## 1T-PtTe2(0001) with a hexagonal Ti2AlC(0001) overlayer
r²SCAN+rVV10 results
separation work: 2.53 J/m²
minimum distance across the interface d_min: 2.63 Å
work function difference (Ti2AlC minus PtTe2): 0.340 eV

## tetragonal CuInS2(103) with a γ-Bi2MoO6(120) overlayer
r²SCAN+rVV10 results
separation work: 0.907 J/m²
minimum distance across the interface d_min: 2.10 Å
interface dipole barrier: -0.955 eV

## rhombohedral KPrTe2(10-11) with an orthorhombic CrB(010) overlayer, coincidence cell 2
r²SCAN+rVV10 results
remark: this method failed a lab check: work of separation
separation work: 1.22 J/m²

## orthorhombic FeB(110) with a hexagonal C(0001) overlayer
r²SCAN+rVV10 results
separation work: 0.452 J/m²
minimum distance across the interface d_min: 3.02 Å
work function difference (C minus FeB): -0.698 eV

## orthorhombic Sr2Sn(100) with a hexagonal Pd2Si(0001) overlayer
r²SCAN+rVV10 results
remark: this method failed a lab check: work of separation
separation work: 2.14 J/m²

## F-43m SiC(111)B on F-43m BP(111)A, fit 3
r²SCAN+rVV10 results
separation work: 5.77 J/m²
minimum distance across the interface d_min: 1.70 Å
interface dipole barrier: -0.288 eV

## tetragonal BaAu2O4(110) with a tetragonal YSi2(001) overlayer
r²SCAN+rVV10 results
remark: this method failed a lab check: work of separation
separation work: 4.53 J/m²

## rhombohedral CdCN2(11-20) with an orthorhombic SiS2(110) overlayer, coincidence cell 3
r²SCAN+rVV10 results
separation work: 0.224 J/m²
minimum distance across the interface d_min: 2.89 Å
interface dipole barrier: -0.442 eV

## tetragonal Ta2Se(001) with a tetragonal W5Si3(100) overlayer
r²SCAN+rVV10 results
separation work: 1.26 J/m²
minimum distance across the interface d_min: 2.54 Å
work function difference (W5Si3 minus Ta2Se): 0.773 eV

## L10 MnPt(101) with a tetragonal Sn(100) overlayer
r²SCAN+rVV10 results
separation work: 2.12 J/m²
minimum distance across the interface d_min: 2.69 Å
work function difference (Sn minus MnPt): -1.01 eV

## tetragonal ThOS(001) with a tetragonal BaSrTi2O6(110) [perovskite (100)] overlayer
r²SCAN+rVV10 results
separation work: 0.875 J/m²
minimum distance across the interface d_min: 2.60 Å
interface dipole barrier: 0.675 eV

## tetragonal Hf2Si(211) with a CsCl-type LiTl(110) overlayer
r²SCAN+rVV10 results
separation work: 1.97 J/m²
minimum distance across the interface d_min: 2.61 Å
work function difference (LiTl minus Hf2Si): -0.475 eV

## cubic InP(110) with a rhombohedral NaInSe2(10-14) overlayer
r²SCAN+rVV10 results
separation work: 0.618 J/m²
minimum distance across the interface d_min: 2.61 Å
interface dipole barrier: -0.976 eV

## fcc Au(100) with a fcc Ac(100) overlayer
r²SCAN+rVV10 results
separation work: 2.71 J/m²
minimum distance across the interface d_min: 3.18 Å
work function difference (Ac minus Au): -2.61 eV

## P212121 BaSiO3(001) on P21/m HfSe3(001)
r²SCAN+rVV10 results
separation work: 0.314 J/m²
minimum distance across the interface d_min: 3.00 Å
interface dipole barrier: -0.324 eV

## Fm-3m KI(100) on P42/mnm SnO2(100)
r²SCAN+rVV10 results
separation work: 0.493 J/m²
minimum distance across the interface d_min: 2.59 Å
interface dipole barrier: -1.73 eV

## tetragonal Ba2SnO4(001) with an orthorhombic PbZrO3(001) overlayer
r²SCAN+rVV10 results
separation work: 2.60 J/m²
minimum distance across the interface d_min: 2.10 Å
interface dipole barrier: 1.77 eV

## P-1 HfZrO4(001) [baddeleyite (001)] on Fm-3m SrO(100)
r²SCAN+rVV10 results
separation work: 1.63 J/m²
minimum distance across the interface d_min: 2.12 Å
interface dipole barrier: 2.98 eV

## hexagonal MnTe(0001) with a hexagonal Nb2AlC(0001) overlayer
r²SCAN+rVV10 results
remark: this method failed a lab check: work of separation
separation work: 2.43 J/m²

## HfO2(011) (Pbca) with a trigonal GeO2(10-10) overlayer
r²SCAN+rVV10 results
separation work: 2.66 J/m²
minimum distance across the interface d_min: 1.75 Å
interface dipole barrier: 2.84 eV

## half-Heusler LiAlSi(110) with a trigonal CuScS2(11-20) overlayer
r²SCAN+rVV10 results
separation work: 0.887 J/m²
minimum distance across the interface d_min: 2.33 Å
interface dipole barrier: 0.419 eV

## tetragonal Zr3GeO8(001) with a tetragonal MnF2(100) overlayer
r²SCAN+rVV10 results
separation work: 1.05 J/m²
minimum distance across the interface d_min: 2.01 Å
interface dipole barrier: 0.854 eV

## tetragonal Zr2Si(101) with a MAX-phase Ti2AlN(0001) overlayer
r²SCAN+rVV10 results
separation work: 3.64 J/m²
minimum distance across the interface d_min: 2.58 Å
work function difference (Ti2AlN minus Zr2Si): 1.57 eV

## monoclinic YTaO4(010) with a fcc Cu(111) overlayer
r²SCAN+rVV10 results
remark: this method failed a lab check: work of separation
separation work: 0.674 J/m²